Calculated properties

| compound | symmetry | method | formation energy [eV/atom] |
|---|---|---|---|
| Ca2PtNiO6 | R-3 | r2SCAN | -1.78 |